Computed values

Formula  System  Method  Remark  Quadrupole coupling C_Q of ¹⁷O [MHz]
amorphous InGaZnO4  O atom (bonded to 2 In and 2 Ga; to 1 In and 2 Ga without the defect; 3.25 Å from the defect) at an O vacancy holding two H (charge +2; as one H on metal and a hydroxyl; the missing O was bonded to 2 Ga and 1 Zn; nearest metals Ga at 1.8 Å, Ga at 1.9 Å, Zn at 2.5 Å, Zn at 3.9 Å and Ga at 3.9 Å)  LAK on r2SCAN geometries  such values missed their lab check; a learned potential made the glass  -2.92